Simulation summary

Calculations on Ba2O(O2) (P4/nmm) with r²SCAN yield a high-frequency relative permittivity of 3.70, a frequency of the lowest Γ-point optical mode of 35 cm^-1 and a maximum phonon frequency ω_max at Γ (with NAC) of 916 cm^-1.